First-principles data

V3W4N7 (space group P3m1, #156), +1.6% axial strain in the [0001] direction
functional: r2SCAN
average DOS within approximately ±0.4 eV of the Fermi level: 0.426 states/eV per atom
strain energy per atom: 5.462 meV atom⁻¹
uniaxial stress (tension positive): 11.53 GPa

FeCoB (space group Amm2), +1.5% uniaxial strain along [100]
functional: PBE
average DOS within approximately ±0.4 eV of the Fermi level: 0.881 states/eV per atom
DOS spin polarization near E_F: -36.70 %
max. atomic spin moment m_s: 2.233 Bohr magnetons
strain energy per atom: 1.558 meV atom⁻¹
uniaxial stress (tension positive): 4.023 GPa